Calculated properties

α-cristobalite SiO2(101) surface with 4.9 single silanol groups per nm², band of the Si-O stretch of OH bonded to Si (one mode per cell) at the reacting site after the step B-O-H* + Hf(NMe2)4 → B-O-Hf(NMe2)3* + HNMe2 (earlier: BCl3 binds at O-H and loses Cl as HCl, then H2O replaces the grafted group's Cl with OH, releasing HCl (twice)), 1.6 nm² supercell
functional: r2SCAN+rVV10
remark: not checked against measurements; the product may have lower forms
per-cell infrared absorption intensity for light polarized normal to the surface: 210 km/mol